First-principles data

| crystal | space group | case | functional | result |
|---|---|---|---|---|
| CeNi2Ge2 (cerium nickel germanide) | I4/mmm, tetragonal | (100) surface plane, film thickness 6.1 Å | DFT-PBEsol | net magnetic moment μ 0.10 μB/atom |
| high-pressure clinoenstatite (MgSiO$_{3}$) | - | Cr at the Si position, 1 of 8 replaced | DFT-PBEsol | ΔE$_{sub}$ 3.64 eV |
| UNI | P4/nmm, #129 | 2D slab, 2-layer | r2SCAN+D3(BJ) | largest local spin magnetic moment μ$_{spin}$ 1.619 Bohr magnetons |
| Ir3NiSi2 | P-4m2 | As substituting for Si, 1 in 8 | DFT-PBEsol | ΔE$_{sub}$ 1.25 eV |
| InPt$_{4}$Sc$_{3}$ | R$\bar{3}$m, #166 | (10$\bar{1}$0) slab, thickness t = 4.0 Å | HSE12s | density of states N(E) averaged over approximately E$_{F}$ ± 0.2 eV 0.464 states/eV per atom |
| ScPd2Ni | P4/mmm | neutral Ni-on-Sc antisite, 32-atom cell | DFT-PBEsol | density of states N(E) averaged over approximately E$_{F}$ ± 0.4 eV 0.962 states/eV per atom; spin polarization around the Fermi energy -29.60 %; cell spin magnetic moment 4.785 Bohr magnetons; largest local spin magnetic moment μ$_{spin}$ 0.875 Bohr magnetons |
| CaC$_{12}$ | P6/mmm, #191 | - | vdW-DF-C09 | ΔE$_{f}$ 0.07 eV/atom |
| V$_{2}$HfO$_{6}$ | C2/m, #12 | Al at the vanadium position, 1 of 6 replaced | PBEsol+DMFT | largest lasting magnetic moment of any d shell in the paramagnetic regime 1.002 Bohr magnetons; max. instantaneous d moment 1.600 Bohr magnetons |